With DFT-r2SCAN, we obtain for monoclinic Pb2STe [C2/m] a minimum nearest-neighbour distance for Pb of 3.008 angstrom.